{"compound": "Sn2Pt2S4Te3Se", "space_group": "#8", "method": "rev-vdW-DF2", "remark": "doubtful: it includes the strain energy of another functional's geometry", "mixing energy relative to SnPtS2Te2 and SnPtS2Se2 in the P2/m structure [meV atom⁻¹]": 3.565}